First-principles data

compound; symmetry; case; method; result
B₂CoInO₆; No. 148; -; HSE06; "ε_inf 4.06; refractive index 2.02; birefringence Δn 0.164; sub-gap reflectivity R 0.113; electronic dipole polarizability 11.0 Å³ per formula unit"
potassium lithium oxide KLiO; No. 64; conduction-band electrons; r2SCAN + SOC; "S (300 K, doping 1e+18 cm⁻³) -398 μV/K; S (300 K, doping 1e+19 cm⁻³) -208 μV/K; S (300 K, doping 1e+20 cm⁻³) -66 μV/K"
BaSr3Bi2O; I4mm; -; r2SCAN+rVV10 and r2SCAN; "strongest IR peak position 263 1/cm; band strength A of the most intense IR absorption 1512 km/mol; IR intensity summed over all modes 2823 km/mol; ωLO,max 301 1/cm"
Ge₃Si₁₃; No. 1; -; r2SCAN; "index of refraction (polarization at polar angle 52° from z, azimuth 159° from x) 3.493; index of refraction (polarization at polar angle 41° from z, azimuth 5° from x) 3.494; index of refraction (polarization at polar angle 77° from z, azimuth −101° from x) 3.496"